ordered Cd0.5Hg0.5Se [I-42d, #122], neutral Hg monovacancy (V(Hg)), 32-atom supercell by r2SCAN meta-GGA => mean outward shift of the defect site's first shell of neighbours -0.213 Å, largest shift of a host atom 0.220 Å
SnTe5, (100)-cut slab, ca. 11 Å thick, outermost tellurium exchanged for sulfur by HSEsol+SOC => work function 6.0 eV
CaCuPtGe2 [I-4m2, #119] by rev-vdW-DF2 (remark: doubtful: it includes the strain energy of another functional's geometry) => energy of formation -0.5 eV/atom
Fe2Co3Ge [P-3m1], (10-10) surface, 13.8 Å film by MVS => density of states within about 0.2 eV of the Fermi level 0.420 states/eV per atom, spin polarisation near the Fermi level -29.97 %, largest spin moment on one atom 3.098 μB
CoPt9Sn2 [P4/mmm, #123], neutral antisite Pt on the Sn sublattice (Pt(Sn)), 24-site supercell, all Δμ = 0 relative to the elemental phases by DFT (PBEsol) (remark: not the ground state) => defect formation energy 1.7 eV
B1 InAs, Ge atom occupying an As lattice site (Ge(As)), site fraction 1/16 by OFR2 (remark: doubtful: it includes the strain energy of another functional's geometry) => substitution energy 0.7 eV
ordered Ba1.5Sr0.5HfSe4 [Pm, #6] by DFT (PBEsol) => energy of formation -1.7 eV/atom
ordered ZnSe0.5Te0.5 [I-42m, #121] by PET-OMAD-S (machine-learned potential) => volume 25 Å³/atom
AuZn5 (10-10) surface [P-62m, #189], slab thickness = 16.5 Å by HSE03 (remark: doubtful: it includes the strain energy of another functional's geometry) => surface energy 1.0 J/m2
CoNi2 [Immm, #71] by MEAM (force field) (remark: without LO-TO splitting) => top optical phonon 319 cm-1
CoTi2S4 (001) surface [C2/m, #12], slab thickness = 10.2 Å by HISS => density of states within about 0.2 eV of the Fermi level 0.314 states/eV per atom
Y6RhZn [C2/m, #12], Ag atom occupying a Zn lattice site (Ag(Zn)), site fraction 1/4 by vdW-DF-C09 (remark: doubtful: it includes the strain energy of another functional's geometry) => substitution energy 0.0 eV